Relaxed structures from a DFT study of these cases:
- an O vacancy with added H near the interface of Al2O3 on GaN(0001)
- an O vacancy near the interface of Al2O3 on GaN(0001)

They can include metastable forms and reference structures, such as a clean host or a free molecule. Learned potentials proposed many of the starting structures, and made any amorphous part.

A periodic cell (Al52Ga75H5N75O78, charge -1), relaxed in r2SCAN:
285
Lattice="11.4785 0 0 -0.4415 11.47 0 -0.3313 -0.3754 23.6772" pbc="T T T"
N 7.862 5.49 0.028
N 0.793 10.081 0.02
N 8.739 2.448 0.093
N 2.529 3.993 0.076
N 10.95 4.782 0.105
N 6.964 8.545 0.137
N 6.539 0.164 0.219
N 0.336 1.681 0.174
N 4.753 6.256 0.153
N 1.686 7.053 0.235
N 3.906 9.354 0.179
N 10.044 7.825 0.274
N 9.154 10.878 0.275
Ga 5.158 1.476 0.662
Ga 2.159 2.183 0.691
Ga 10.473 3.004 0.749
Ga 7.355 3.73 0.66
Ga 4.316 4.461 0.74
Ga 2.544 10.617 0.73
Ga 8.3 0.725 0.837
Ga 1.222 5.233 0.784
Ga 9.575 5.997 0.789
Ga 6.556 6.742 0.761
Ga 3.484 7.561 0.803
Ga 0.342 8.349 0.815
Ga 5.67 9.819 0.814
Ga 10.967 11.33 0.782
Ga 8.684 9.073 0.873
N 5.184 1.438 2.653
N 2.112 2.195 2.659
N 10.501 2.967 2.701
N 7.395 3.725 2.662
N 4.31 4.485 2.701
N 1.227 5.257 2.727
N 9.609 6.01 2.737
N 6.531 6.782 2.72
N 3.438 7.556 2.74
N 0.354 8.326 2.75
N 5.65 9.85 2.749
N 2.541 10.618 2.692
N 10.953 11.372 2.722
N 8.286 0.689 2.764
N 8.721 9.086 2.794
Ga 3.431 0.931 3.334
Ga 0.352 1.695 3.346
Ga 5.64 3.211 3.327
Ga 2.551 3.971 3.346
Ga 4.764 6.267 3.349
Ga 6.507 0.181 3.358
Ga 8.726 2.482 3.359
Ga 10.939 4.744 3.371
Ga 7.839 5.494 3.354
Ga 1.673 7.038 3.378
Ga 10.057 7.797 3.374
Ga 6.955 8.562 3.397
Ga 3.868 9.352 3.357
Ga 0.796 10.11 3.385
Ga 9.179 10.88 3.384
N 6.515 0.177 5.306
N 3.422 0.933 5.292
N 0.347 1.695 5.301
N 8.738 2.469 5.314
N 5.642 3.222 5.289
N 2.545 3.978 5.301
N 10.936 4.744 5.319
N 7.846 5.512 5.306
N 4.76 6.283 5.3
N 1.663 7.037 5.321
N 10.056 7.801 5.317
N 6.963 8.581 5.337
N 3.864 9.353 5.304
N 0.784 10.108 5.323
N 9.184 10.879 5.327
Ga 8.289 0.68 5.949
Ga 5.183 1.445 5.943
Ga 4.313 4.498 5.93
Ga 3.433 7.562 5.938
Ga 11.391 -0.083 5.981
Ga 2.103 2.201 5.968
Ga 10.507 2.961 5.973
Ga 7.406 3.734 5.954
Ga 1.221 5.249 5.964
Ga 9.61 6.02 5.962
Ga 6.528 6.789 5.952
Ga 0.338 8.322 5.96
Ga 8.746 9.088 5.963
Ga 5.629 9.863 5.951
Ga 2.544 10.624 5.968
N -0.076 -0.086 7.928
N 8.292 0.672 7.896
N 5.171 1.45 7.887
N 2.097 2.206 7.925
N 10.516 2.95 7.93
N 7.411 3.738 7.905
N 4.313 4.514 7.878
N 1.209 5.241 7.916
N 9.605 6.019 7.908
N 6.537 6.811 7.898
N 3.43 7.569 7.878
N 0.334 8.322 7.89
N 8.764 9.092 7.904
N 5.625 9.873 7.895
N 2.535 10.627 7.913
Ga 6.514 0.196 8.53
Ga 8.74 2.45 8.544
Ga 5.631 3.23 8.51
Ga 4.763 6.305 8.505
Ga 1.65 7.051 8.518
Ga 6.983 8.619 8.507
Ga 3.854 9.352 8.539
Ga 3.413 0.934 8.58
Ga 0.352 1.675 8.628
Ga 2.563 3.986 8.553
Ga 10.907 4.747 8.575
Ga 7.844 5.529 8.566
Ga 10.076 7.793 8.59
Ga 0.781 10.076 8.607
Ga 9.195 10.881 8.558
N 5.627 3.242 10.442
N 1.657 7.018 10.423
N 6.994 8.681 10.438
N 6.498 0.233 10.466
N 3.395 0.943 10.534
N 8.746 2.452 10.48
N 2.598 3.993 10.518
N 10.875 4.745 10.546
N 7.805 5.535 10.534
N 4.783 6.335 10.45
N 10.064 7.766 10.519
N 3.839 9.348 10.495
N 0.787 10.041 10.536
N 9.216 10.897 10.5
N 0.354 1.661 10.624
Ga 1.211 5.257 11.012
Ga 3.388 7.545 11.029
Ga 5.622 9.919 11.044
Ga 5.162 1.485 11.128
Ga 7.393 3.714 11.058
Ga 4.381 4.557 11.082
Ga 6.522 6.899 11.076
Ga 8.801 9.114 11.068
Ga 8.283 0.664 11.167
Ga 2.119 2.24 11.238
Ga 10.485 2.943 11.161
Ga 2.503 10.612 11.176
Ga -0.503 11.285 11.248
Ga 9.554 6.046 11.251
Ga 0.365 8.234 11.468
H 8.304 0.577 12.701
O 6.548 7.508 12.838
O 7.322 3.286 12.865
O 4.885 4.702 12.929
O 1.124 5.215 12.859
O 3.279 7.175 12.874
O 9.08 9.009 12.924
O 5.295 10.08 12.858
O 4.92 1.69 12.966
O 2.513 10.899 13.041
O 1.863 2.588 13.083
O 10.422 3.065 13.079
O 9.019 6.163 13.104
O -0.309 10.847 13.09
Al 1.597 6.761 13.655
Al 8.169 7.697 13.678
Al 5.637 3.172 13.756
Al 8.761 2.914 13.863
Al 0.511 3.813 13.874
Al 4.177 6.002 13.933
Al 5.431 8.617 13.918
Al 4.134 11.152 13.881
Al 10.513 9.386 14.069
Al 1.131 11.221 14.257
Al 2.782 2.444 14.607
O 8.685 1.362 14.761
Al 9.446 5.726 14.846
H 0.819 7.468 14.825
O -0.34 5.044 14.908
O 2.699 5.856 14.888
O 5.138 7.056 14.935
O 7.015 8.741 14.881
O 4.205 9.537 14.926
O 4.184 3.481 14.999
O 5.608 0.459 15.091
O 3.106 0.745 15.149
O 8.879 4.067 15.131
O 9.613 7.64 15.069
O 0.44 0.858 15.176
O 0.659 9.747 15.187
O 9.441 10.311 15.243
O 6.657 2.959 15.26
Al 10.172 0.563 15.368
O 1.383 3.177 15.464
Al 7.07 1.208 15.657
O 7.483 5.99 15.68
Al 7.992 9.711 16.015
Al 6.519 7.384 16.129
Al 7.458 4.257 16.274
Al 4.542 0.833 16.524
Al 2.361 6.382 16.517
Al -0.18 4.992 16.645
Al 4.015 9.151 16.602
O 7.306 11.159 16.635
Al 0.618 1.978 16.672
Al 4.347 3.929 16.728
O 2.546 8.159 16.759
Al 0.971 9.094 16.801
O 10.331 1.384 16.898
O 9.717 5.822 16.96
Al 9.609 7.59 16.977
O 7.977 8.308 17.101
O 0.779 6.29 17.168
O 6.148 1.465 17.275
O 3.801 2.338 17.284
O 5.297 8.062 17.319
O 5.918 4.513 17.364
O 10.78 8.86 17.386
O 3.271 5.177 17.478
O 3.97 10.732 17.455
O -0.103 3.491 17.569
O 8.51 3.81 17.761
Al 7.16 0.418 18.149
O 1.524 1.375 18.123
Al 9.608 2.477 18.056
O 1.557 9.829 18.42
Al 9.055 5.358 18.685
O 8.507 1.23 18.825
Al 3.275 2.299 18.966
O 9.703 7.229 19.003
Al 5.062 7.671 19.04
Al 10.269 9.263 19.078
Al 1.534 -0.057 19.182
Al 5.888 4.631 19.184
O 8.684 10.111 19.332
Al 4.097 10.638 19.346
O 5.91 10.794 19.264
O -0.627 10.984 19.279
Al 0.302 3.46 19.428
O 2.117 3.655 19.363
Al 2.94 5.298 19.372
O 4.664 6.012 19.449
O 3.741 8.805 19.412
O 10.676 4.938 19.495
O 1.712 6.632 19.544
O 3.4 0.581 19.597
O 10.595 2.162 19.557
Al 1.942 8.435 19.636
Al 9.882 0.482 19.681
O 4.795 3.268 19.665
O 7.531 5.201 19.696
Al -0.171 6.649 19.783
Al 7.119 9.672 19.848
O 6.491 8.086 19.913
O 0.121 8.496 20.054
O 1.576 -0.292 21.117
O 6.724 2.062 21.333
O 0.538 3.622 21.332
O 3.065 5.1 21.306
O 3.985 10.609 21.322
O 9.328 0.606 21.415
O 3.402 2.265 21.544
Al 5.236 2.928 21.539
O 5.814 4.753 21.532
O 10.799 6.325 21.549
O 2.039 8.658 21.463
O 8.955 3.845 21.574
Al 7.602 5.12 21.636
O 7.248 9.739 21.62
Al 3.165 0.44 21.659
O 8.021 6.911 21.712
O 4.833 7.636 21.739
O 10.03 9.252 21.728
Al 0.472 9.581 21.745
Al 8.346 2.115 21.877
Al 2.239 3.625 21.866
Al 10.601 4.527 21.892
Al 6.63 8.057 21.874
Al 4.487 5.885 21.963
Al 3.664 8.994 22.003
Al 9.633 7.517 22.122
Al 8.766 10.46 22.136
H -0.015 1.286 22.83
H 6.239 -0.238 22.875
H 1.349 6.703 22.892
N 3.091 0.499 23.638
N 5.26 2.855 23.639

A periodic cell (Al52Ga75H5N75O78, charge -1), relaxed in r2SCAN:
285
Lattice="11.4785 0 0 -0.4415 11.47 0 -0.3313 -0.3754 23.6772" pbc="T T T"
N 3.462 0.89 0
N 5.634 3.233 -0.001
N 7.899 5.491 0.04
N 8.778 2.442 0.09
N 2.547 4.006 0.105
N 10.981 4.793 0.102
N 7.005 8.544 0.128
N 0.827 10.116 0.099
N 6.567 0.162 0.206
N 0.367 1.693 0.19
N 4.78 6.251 0.176
N 1.708 7.064 0.244
N 3.925 9.348 0.156
N 10.09 7.832 0.258
N 9.191 10.873 0.263
Ga 5.195 1.48 0.675
Ga 2.189 2.192 0.706
Ga 10.505 3.016 0.743
Ga 7.396 3.729 0.662
Ga 2.597 10.628 0.747
Ga 8.33 0.718 0.818
Ga 4.343 4.46 0.752
Ga 1.245 5.249 0.79
Ga 9.611 6.01 0.779
Ga 6.587 6.745 0.756
Ga 3.511 7.566 0.8
Ga 0.374 8.364 0.826
Ga 5.692 9.811 0.778
Ga 10.986 11.355 0.807
Ga 8.72 9.07 0.858
N 5.212 1.448 2.664
N 2.133 2.21 2.676
N 10.523 2.985 2.702
N 7.422 3.735 2.667
N 4.33 4.494 2.716
N 1.246 5.275 2.735
N 9.635 6.027 2.735
N 6.552 6.792 2.72
N 3.459 7.567 2.743
N 5.671 9.858 2.729
N 2.571 10.63 2.712
N 10.97 11.391 2.744
N 8.308 0.696 2.751
N 0.375 8.34 2.762
N 8.747 9.095 2.786
Ga 6.529 0.185 3.343
Ga 3.456 0.947 3.333
Ga 0.372 1.716 3.348
Ga 8.749 2.49 3.347
Ga 5.665 3.223 3.323
Ga 2.568 3.988 3.348
Ga 7.864 5.507 3.341
Ga 4.784 6.279 3.344
Ga 10.961 4.761 3.368
Ga 1.695 7.053 3.379
Ga 10.079 7.811 3.373
Ga 6.976 8.575 3.377
Ga 3.896 9.36 3.353
Ga 0.819 10.124 3.384
Ga 9.194 10.89 3.376
N 6.528 0.192 5.296
N 3.437 0.957 5.292
N 0.359 1.719 5.304
N 8.752 2.485 5.305
N 5.655 3.24 5.287
N 2.553 4.004 5.307
N 10.955 4.766 5.321
N 7.86 5.53 5.296
N 4.772 6.302 5.3
N 1.678 7.057 5.327
N 10.072 7.82 5.322
N 6.974 8.599 5.323
N 3.881 9.367 5.305
N 0.797 10.125 5.329
N 9.191 10.896 5.323
Ga 8.295 0.699 5.935
Ga 5.2 1.462 5.932
Ga 7.418 3.753 5.935
Ga 4.324 4.515 5.92
Ga 9.621 6.035 5.947
Ga 6.541 6.808 5.934
Ga 3.446 7.58 5.936
Ga 8.751 9.105 5.943
Ga 5.645 9.881 5.939
Ga 2.563 10.646 5.947
Ga -0.081 -0.06 5.958
Ga 2.118 2.225 5.958
Ga 10.516 2.986 5.961
Ga 1.235 5.276 5.973
Ga 0.356 8.337 5.96
N -0.081 -0.052 7.908
N 8.287 0.699 7.885
N 5.179 1.471 7.879
N 2.104 2.239 7.917
N 10.514 2.988 7.919
N 7.414 3.761 7.885
N 4.31 4.534 7.868
N 1.218 5.284 7.94
N 9.609 6.036 7.895
N 6.542 6.83 7.88
N 3.431 7.593 7.884
N 0.347 8.339 7.909
N 8.757 9.113 7.889
N 5.63 9.898 7.886
N 2.546 10.658 7.892
Ga 6.512 0.218 8.533
Ga 8.738 2.477 8.523
Ga 5.635 3.255 8.49
Ga 7.845 5.546 8.545
Ga 4.77 6.321 8.487
Ga 10.059 7.809 8.54
Ga 6.974 8.634 8.494
Ga 3.861 9.381 8.525
Ga 0.791 10.126 8.544
Ga 9.186 10.906 8.525
Ga 3.422 0.964 8.561
Ga 0.353 1.717 8.589
Ga 2.565 4.016 8.556
Ga 10.914 4.779 8.576
Ga 1.677 7.078 8.553
N 5.625 3.273 10.414
N 4.777 6.345 10.413
N 6.975 8.687 10.427
N 6.485 0.257 10.478
N 3.387 0.974 10.514
N 8.736 2.479 10.46
N 2.581 4.036 10.527
N 7.81 5.55 10.505
N 1.68 7.077 10.519
N 10.044 7.78 10.48
N 3.835 9.394 10.468
N 0.787 10.11 10.483
N 9.195 10.916 10.464
N 0.348 1.716 10.572
N 10.883 4.784 10.551
Ga 7.382 3.739 11.045
Ga 8.763 9.134 11.03
Ga 8.273 0.694 11.147
Ga 5.15 1.529 11.137
Ga 10.467 2.974 11.133
Ga 4.377 4.578 11.069
Ga 1.21 5.293 11.076
Ga 6.514 6.889 11.065
Ga 3.465 7.602 11.091
Ga 0.32 8.335 11.148
Ga 5.616 9.937 11.053
Ga -0.088 -0.1 11.159
Ga 2.117 2.266 11.21
Ga 2.518 10.655 11.157
Ga 9.536 6.046 11.256
H 8.329 0.626 12.682
H 0.24 8.25 12.743
O 6.599 7.406 12.825
O 4.846 1.844 12.922
O 7.297 3.346 12.859
O 4.776 4.721 12.916
O 1.046 5.165 12.91
O 3.826 7.446 12.897
O 9.069 8.993 12.881
O 5.288 9.983 12.864
O 2.506 10.877 13.036
O -0.365 11.001 12.979
O 1.819 2.522 13.062
O 10.375 3.013 13.062
O 9.062 6.136 13.105
Al 5.59 3.239 13.744
Al 8.16 7.681 13.685
Al 0.463 3.651 13.829
Al 5.255 8.368 13.805
Al 8.705 2.875 13.857
Al 4.039 6 13.93
Al 10.429 9.599 13.912
Al 4.116 10.903 13.913
Al 1.532 -0.209 14.23
Al 0.913 6.363 14.28
Al 2.776 2.427 14.588
O 8.609 1.33 14.761
O -0.321 5.066 14.885
Al 9.31 5.694 14.916
O 2.569 5.859 14.915
O 6.906 8.641 14.852
O 4.144 9.398 14.932
O 0.519 9.686 14.9
O 5.488 0.427 15.035
O 4.138 3.505 15.006
O 5.09 6.864 15.009
O 9.414 7.547 15.113
O 2.974 0.736 15.181
O 0.34 0.799 15.186
O 6.616 2.93 15.236
O 8.903 3.989 15.153
O 9.328 10.29 15.177
Al 10.069 0.531 15.414
O 1.316 3.117 15.418
Al 6.975 1.147 15.625
O 7.452 5.894 15.726
Al 0.694 8.321 16.013
Al 7.881 9.637 15.957
Al 6.444 7.308 16.12
Al 7.438 4.172 16.3
Al 4.45 0.782 16.514
Al 2.461 6.335 16.621
Al 3.908 9.096 16.618
O 7.225 11.103 16.586
Al 0.591 1.897 16.687
Al 4.378 3.88 16.738
Al -0.204 4.904 16.665
O 2.414 8.138 16.768
O 10.282 1.317 16.939
O 9.714 5.736 16.913
Al 9.47 7.51 17.023
O 0.808 6.199 17.107
O 7.865 8.283 17.115
O 6.086 1.404 17.235
O 10.801 8.71 17.211
O 3.775 2.313 17.281
O 5.198 7.988 17.323
O 5.936 4.432 17.396
O 3.9 10.688 17.422
O 3.327 5.12 17.521
O -0.098 3.415 17.555
O 8.496 3.747 17.774
Al 7.06 0.328 18.134
Al 9.537 2.391 18.091
O 1.498 1.386 18.164
Al 9.058 5.286 18.696
O 8.446 1.119 18.815
O 9.638 7.092 18.918
Al 10.392 9.294 18.887
Al 3.332 2.332 18.989
O 1.976 10.012 19.008
Al 5.109 7.604 19.062
Al 5.915 4.583 19.209
O 5.838 10.662 19.221
O -0.564 10.973 19.212
Al 1.571 0.029 19.321
O 8.753 10.036 19.274
Al 3.803 10.509 19.326
Al 0.318 3.372 19.417
O 2.14 3.638 19.397
Al 2.975 5.267 19.438
O 10.704 4.867 19.459
O 4.711 5.947 19.484
O 1.729 6.562 19.531
Al 9.874 0.393 19.642
O 10.547 2.111 19.559
O 3.787 8.61 19.572
O 3.42 0.711 19.705
O 4.823 3.246 19.695
O 7.552 5.133 19.722
Al -0.175 6.598 19.705
Al 1.936 8.379 19.699
O 0.108 8.396 19.835
Al 7.144 9.621 19.781
O 6.556 8.013 19.909
O 1.509 -0.143 21.265
O 0.555 3.565 21.338
O 3.084 5.104 21.346
O 3.891 10.575 21.32
O 9.356 0.564 21.392
O 6.755 2.05 21.361
O 10.828 6.296 21.497
O 1.939 8.622 21.533
Al 5.268 2.916 21.585
O 8.992 3.823 21.582
O 5.848 4.729 21.574
O 7.326 9.699 21.568
Al 3.19 0.485 21.686
O 3.46 2.31 21.652
Al 7.64 5.101 21.65
O 8.081 6.889 21.718
O 10.15 9.254 21.737
O 4.879 7.61 21.782
Al 8.389 2.088 21.867
Al 2.257 3.626 21.894
Al 10.636 4.509 21.881
Al 6.678 8.035 21.851
Al 3.64 8.941 21.948
Al 0.512 9.695 21.863
Al 4.528 5.868 21.985
Al 9.702 7.51 22.095
Al 8.824 10.425 22.118
H 0.035 1.282 22.845
H 6.259 -0.224 22.861
H 1.366 6.728 22.9

A periodic cell (Al52Ga75H5N75O78, charge +1), relaxed in r2SCAN:
285
Lattice="11.4785 0 0 -0.4415 11.47 0 -0.3313 -0.3754 23.6772" pbc="T T T"
N 7.852 5.496 0.047
N 0.792 10.081 0.039
N 8.738 2.456 0.122
N 2.527 4 0.054
N 10.946 4.784 0.116
N 6.537 0.169 0.227
N 0.335 1.684 0.183
N 4.744 6.263 0.177
N 6.956 8.553 0.153
N 3.898 9.358 0.189
N 1.681 7.06 0.251
N 10.034 7.834 0.314
N 9.149 10.889 0.294
Ga 5.155 1.475 0.669
Ga 2.159 2.194 0.685
Ga 7.35 3.735 0.679
Ga 4.305 4.464 0.743
Ga 2.542 10.622 0.745
Ga 10.479 3.008 0.764
Ga 1.225 5.236 0.781
Ga 9.575 5.999 0.805
Ga 6.549 6.751 0.776
Ga 3.476 7.569 0.823
Ga 0.34 8.352 0.835
Ga 5.663 9.828 0.821
Ga 10.966 11.336 0.792
Ga 8.294 0.731 0.854
Ga 8.675 9.086 0.895
N 5.192 1.444 2.658
N 2.122 2.206 2.658
N 10.512 2.974 2.715
N 7.4 3.732 2.672
N 4.315 4.492 2.705
N 1.238 5.266 2.729
N 6.537 6.792 2.733
N 2.549 10.626 2.708
N 10.963 11.378 2.734
N 8.292 0.696 2.778
N 9.619 6.017 2.753
N 3.446 7.567 2.757
N 0.363 8.334 2.769
N 8.728 9.097 2.815
N 5.654 9.86 2.758
Ga 3.439 0.943 3.333
Ga 0.367 1.702 3.344
Ga 5.645 3.218 3.325
Ga 2.558 3.978 3.345
Ga 6.513 0.189 3.363
Ga 8.735 2.489 3.357
Ga 10.955 4.752 3.371
Ga 7.846 5.502 3.352
Ga 4.77 6.274 3.351
Ga 1.683 7.045 3.382
Ga 10.067 7.807 3.381
Ga 6.959 8.574 3.4
Ga 3.878 9.362 3.366
Ga 0.805 10.118 3.394
Ga 9.189 10.893 3.388
N 6.533 0.188 5.316
N 3.441 0.947 5.296
N 0.372 1.701 5.305
N 8.756 2.476 5.311
N 5.657 3.23 5.288
N 2.562 3.989 5.305
N 10.964 4.755 5.327
N 7.864 5.522 5.305
N 4.777 6.295 5.307
N 1.687 7.05 5.333
N 10.083 7.818 5.336
N 6.981 8.596 5.342
N 3.886 9.365 5.32
N 0.804 10.117 5.342
N 9.204 10.894 5.337
Ga 8.306 0.691 5.947
Ga 5.202 1.455 5.94
Ga 10.526 2.965 5.949
Ga 7.423 3.74 5.932
Ga 4.332 4.506 5.919
Ga 9.629 6.028 5.936
Ga 6.548 6.803 5.935
Ga 3.457 7.575 5.939
Ga 8.76 9.106 5.947
Ga -0.069 -0.07 5.975
Ga 2.125 2.214 5.965
Ga 1.251 5.265 5.96
Ga 0.371 8.331 5.964
Ga 5.653 9.877 5.953
Ga 2.569 10.641 5.959
N -0.047 -0.072 7.939
N 8.32 0.682 7.904
N 5.198 1.461 7.89
N 2.126 2.225 7.935
N 10.54 2.954 7.906
N 7.438 3.741 7.882
N 4.338 4.525 7.869
N 1.256 5.272 7.931
N 9.637 6.03 7.892
N 6.573 6.826 7.884
N 3.467 7.587 7.896
N 0.39 8.332 7.932
N 8.788 9.115 7.901
N 5.662 9.888 7.906
N 2.571 10.648 7.913
Ga 6.54 0.215 8.535
Ga 8.765 2.465 8.524
Ga 5.66 3.245 8.488
Ga 2.599 4.003 8.549
Ga 10.949 4.744 8.513
Ga 7.865 5.526 8.511
Ga 4.806 6.31 8.484
Ga 1.724 7.056 8.534
Ga 10.088 7.812 8.501
Ga 7.011 8.624 8.501
Ga 3.893 9.379 8.534
Ga 3.447 0.952 8.578
Ga 0.377 1.7 8.609
Ga 0.829 10.12 8.566
Ga 9.22 10.899 8.557
N 5.66 3.268 10.413
N 4.842 6.336 10.411
N 7.05 8.672 10.447
N 6.527 0.26 10.483
N 3.416 0.953 10.542
N 8.773 2.467 10.467
N 2.626 4.027 10.531
N 10.931 4.734 10.465
N 7.853 5.524 10.481
N 1.755 7.047 10.544
N 10.105 7.787 10.47
N 3.892 9.399 10.483
N 9.261 10.908 10.519
N 0.381 1.686 10.612
N 0.846 10.077 10.558
Ga 7.416 3.717 11.042
Ga 1.24 5.248 11.035
Ga 0.389 8.283 11.023
Ga 5.686 9.933 11.029
Ga 5.185 1.531 11.139
Ga 10.496 2.956 11.147
Ga 4.423 4.575 11.076
Ga 9.599 6.005 11.064
Ga 6.583 6.87 11.059
Ga 3.556 7.605 11.093
Ga 8.829 9.136 11.076
Ga -0.026 -0.123 11.243
Ga 8.31 0.691 11.161
Ga 2.155 2.26 11.21
Ga 2.591 10.644 11.223
H 8.362 0.633 12.696
O 0.769 5.175 12.83
O 6.849 7.308 12.834
O 4.857 1.891 12.909
O 7.33 3.399 12.872
O 4.808 4.752 12.919
O 4.056 7.513 12.862
O 9.275 9.007 12.947
O 5.492 9.96 12.858
O 1.839 2.591 13.04
O 9.498 6.222 12.984
H 0.254 7.846 12.952
O 10.377 3.013 13.1
O 2.636 10.813 13.13
O -0.167 10.892 13.075
Al -0.28 6.359 13.634
Al 5.584 3.276 13.739
Al 8.374 7.666 13.676
Al 0.48 3.675 13.83
Al 5.472 8.329 13.789
Al 8.705 2.885 13.885
Al 4.088 6.069 13.913
Al 4.291 10.815 13.893
Al 10.545 9.636 14.094
Al 1.214 11.203 14.377
Al 2.785 2.447 14.553
O 8.609 1.311 14.756
O 2.604 5.937 14.76
O 7.113 8.59 14.835
O -0.414 5.134 14.944
O 5.471 0.462 15.022
O 4.129 3.502 15.021
O 5.244 6.846 14.992
O 4.419 9.384 14.953
O 9.66 7.411 15.094
O 0.632 9.574 15.138
O 6.598 2.932 15.216
O 0.398 0.751 15.278
O 2.96 0.796 15.258
O 8.852 3.932 15.252
Al 9.247 5.599 15.334
O 9.406 10.341 15.277
Al 10.114 0.616 15.444
O 1.313 3.155 15.37
Al 6.97 1.156 15.586
O 7.526 5.871 15.894
Al 7.949 9.656 15.987
Al 6.535 7.321 16.147
Al 7.311 4.113 16.379
Al 2.472 6.507 16.355
Al 4.441 0.865 16.507
Al 4.119 9.175 16.633
O 7.192 11.083 16.571
Al 0.632 2.044 16.695
Al 4.218 3.962 16.741
Al 0.004 5.168 16.695
O 2.655 8.233 16.704
O 10.294 1.65 16.832
O 0.752 6.749 16.762
Al 0.932 8.849 16.805
O 9.813 5.783 17.082
O 7.984 8.272 17.094
O 6.115 1.457 17.21
Al 9.599 7.576 17.168
O 3.751 2.364 17.339
O 5.349 8.047 17.346
O 5.809 4.461 17.405
O 3.107 5.223 17.437
O 10.705 8.909 17.417
O 3.975 10.757 17.447
O 0.186 3.688 17.581
O 8.429 3.824 17.833
Al 7.074 0.355 18.088
Al 9.432 2.447 18.098
O 1.454 1.4 18.162
O 1.498 9.769 18.407
O 8.451 1.132 18.767
Al 9.026 5.322 18.788
O 9.659 7.195 19.039
Al 3.322 2.31 19.059
Al 5.055 7.662 19.06
Al 10.287 9.356 19.111
Al 1.535 -0.067 19.158
Al 5.844 4.623 19.237
O 5.881 10.766 19.26
O -0.644 11.05 19.287
Al 0.308 3.454 19.42
Al 2.875 5.335 19.372
O 4.608 5.998 19.41
O 1.591 6.629 19.435
O 3.713 8.785 19.394
O 8.677 10.111 19.363
Al 4.071 10.618 19.359
O 10.503 2.219 19.497
O 2.152 3.657 19.455
O 3.374 0.556 19.579
O 10.656 4.937 19.555
Al 1.904 8.434 19.638
Al 9.845 0.498 19.703
O 4.828 3.224 19.715
O 7.484 5.209 19.737
Al -0.239 6.667 19.882
O 6.481 8.084 19.936
Al 7.106 9.674 19.875
O 0.074 8.507 20.088
O 1.57 -0.322 21.116
O 0.505 3.584 21.332
O 3.009 5.167 21.312
O 3.958 10.591 21.317
O 9.317 0.626 21.425
O 6.728 2.053 21.36
O 3.388 2.252 21.529
O 5.776 4.762 21.546
O 2.019 8.614 21.462
Al 5.24 2.913 21.584
O 8.93 3.855 21.59
O 10.773 6.334 21.606
O 7.23 9.752 21.64
Al 3.143 0.425 21.675
Al 7.572 5.129 21.685
O 8.007 6.917 21.736
O 4.816 7.633 21.74
Al 2.224 3.634 21.827
O 10.011 9.263 21.762
Al 0.463 9.573 21.776
Al 8.338 2.128 21.92
Al 10.584 4.515 21.904
Al 6.615 8.064 21.895
Al 4.453 5.891 21.997
Al 3.641 8.981 22.014
Al 9.605 7.534 22.173
Al 8.75 10.474 22.158
H -0.02 1.293 22.839
H 6.245 -0.233 22.883
H 1.353 6.718 22.908
N 3.088 0.5 23.644
N 5.254 2.857 23.648
